| crystal | space group | system | method | remark | result |
|---|---|---|---|---|---|
| AlNi9B8(110) | Cmcm, #63 | B-terminated, with Ni3B2 beneath | r²SCAN | - | surface energy 2.13 J/m2 |
| In5RhDy(001) | P4/mmm, #123 | terminated by 2 In, with Rh beneath | r²SCAN | - | workfunction 4.10 eV |
| SrTiO3 (strontium titanate) | R-3c, #167 | (11-20) surface, terminated by 2 O, with O beneath | r²SCAN | - | direction-averaged surface stress (tensile positive) -0.1 N/m |
| VTe4(110) | P4/mcc, #124 | Te-terminated, with Te and V beneath | r2SCAN+rVV10 | - | direction-averaged surface stress (tensile positive) 0.0 N/m |
| Be2Na4K2O5 | P4_2/mnm, #136 | Mg_Na, Wyck. 4e, frac. coords [0, 0, 0.23] | r2SCAN with HSE06 band edges | further charges may be stable | (0/+) CTL above the VBM 4.00 eV; donor ionization energy (0/+) 0.14 eV |
| CrB-type manganese monoboride(010) | - | Mn-terminated, with B beneath | r²SCAN | - | direction-averaged surface stress (tensile positive) 0.1 N/m |
| PbFCl-type neodymium oxychloride | - | H_i | DD-RSH-CAM | 4f levels left out | (-/+) CTL above the VBM 4.90 eV; (-/+) CTL below the CBM 2.34 eV |
| 4H-SiC | P63mc | vacancy of Si next to interstitial H | HSE06 | v_Si–H_i can rearrange into a lower defect; v_Si(-4) may not be converged; v_Si can rearrange into a lower defect | E_bind (E_F at the CBM, positive if bound) 3.15 eV |